BeWO$_{4}$ (space group I4$_{1}$/amd, tetragonal), temperature: 300 by r²SCAN → c-axis lattice thermal conductivity at 300 K from the Boltzmann transport equation with r2SCAN 20.06 W m⁻¹ K⁻¹